At the PBEsol level, Sn<sub>5</sub>S<sub>2</sub>SeTe<sub>2</sub> (No. 12) shows a volume of 27 Å³ per atom.
At the PBEsol level, Sc2In2AlN5 (R3m) (R3m order with 25% unlike pairs) shows a volume of 11 Å³ per atom.